Calculated properties

We ran r2SCAN+rVV10 on triclinic Co5Ni2Al7 (space group P-1) and found that its density of states N(E) averaged over approximately E_F ± 0.4 eV is 0.333 states/eV per atom, its spin polarisation near the Fermi level is 35.97 % and its largest on-site spin moment is 0.800 μ_B.
We ran r2SCAN on the (010) facet of orthorhombic GeSiCSn (space group Pmm2) (9.4 Å thin film) and found that its average nearest-neighbor distance is 2.191 angstrom, its height difference between the highest and lowest nuclei in the film is 8.615 angstrom and its shortest interatomic contact is 1.931 angstrom.
We ran HSE06 on a neutral vacancy on the aluminum sublattice (next to 3 Ni and 3 Pt) in trigonal Pt2NiCuAl6 (space group P3m1) (supercell size: 30 atoms, reference: pure elements) (remark: doubtful: it includes the strain energy of another functional's geometry) and found that its formation energy is 2.87 eV.
We ran PBEsol on a neutral vacancy on the cadmium sublattice in tetragonal RaCd2P2 (space group I4/mmm) (supercell size: 25 atoms, reference: pure elements) and found that its formation energy is 1.39 eV.
When a neutral vacancy on the cadmium sublattice in rhombohedral CdIn2GeO6 (space group R3) (40-site supercell) is calculated with r2SCAN, the average outward relaxation of the first-neighbor shell around the defect is 0.075 angstrom and the maximum atomic displacement in the host lattice is 0.203 angstrom.
We ran AM05 on a neutral iodine-on-bromine antisite defect (5-fold site) in tetragonal Rb2MoBr5I (space group I4mm) (36-site supercell) and found that its density of states N(E) averaged over approximately E_F ± 0.4 eV is 0.415 states/eV per atom, its spin polarisation near the Fermi level is 98.69 %, its net spin magnetic moment per cell is 7.999 μ_B and its largest on-site spin moment is 1.694 μ_B.
We ran r2SCAN on a scandium-on-titanium substitution in Heusler TiCo2Al (1 out of 8) and found that its a-axis lattice constant is 5.814 angstrom, its average distance from the impurity site to the 8 nearest atoms is 2.573 angstrom and its lattice volume change on a per-atom basis is 0.788 %.
When a copper-on-palladium substitution in rhombohedral BaPdAg2In4 (space group R-3m) (1 out of 4) is calculated with PET-OMat-S (machine-learned potential), the energy of substitution is 1.35 eV.
When tetragonal Rb2NiBr4Cl2 (space group I4/mmm) is calculated with r2SCAN+rVV10, the calculated HOMO-LUMO energy gap ΔE_HL is 0.000 eV.
When S substituting for O (site 2 of 3) in BiAlB2O6 (space group C2) (1 in 24) is calculated with HSE06 (remark: doubtful: the cell isn't fully relaxed), the calculated maximum gap around the Fermi energy is 4.875 eV and the calculated HOMO-LUMO energy gap ΔE_HL is 4.875 eV.
When the (001) facet of monoclinic La2NiAu2 (space group C2/m) (10.5 Å thin film) is calculated with r2SCAN, the average nearest-neighbor distance is 2.730 angstrom, the height difference between the highest and lowest nuclei in the film is 8.200 angstrom and the shortest interatomic contact is 2.563 angstrom.
We ran r2SCAN on monoclinic Nb3CN2 (space group P2_1) and found that its average volume per atom is 10.8 Å^3/atom.
We ran r2SCAN+SOC on the (110) facet of CsCl-type LaTl (space group Pm-3m) (13.9 Å thin film) and found that its calculated band gap is 0.00 eV.
We ran LDA on an arsenic-on-germanium substitution (site 1 of 4) in monoclinic LaYNi2Ge4 (space group C2) (1 out of 16) (remark: doubtful: it includes the strain energy of another functional's geometry) and found that its energy of substitution is -0.32 eV.
When a silver-on-copper substitution in orthorhombic Pt5Cu2Ga (space group Pbam) (1 out of 8) is calculated with HSE06, the density of states N(E) averaged over approximately E_F ± 0.4 eV is 0.405 states/eV per atom.
We ran PBEsol+DMFT on the (010) surface of Zr2NiSi2 (space group C2/m) (3.9 Å film) and found that its largest long-lived d-shell local moment in the paramagnetic state is 0.045 μ_B, its max. d-shell μ_inst is 1.010 μ_B and its ratio of the quasiparticle effective mass to the band mass is 1.063.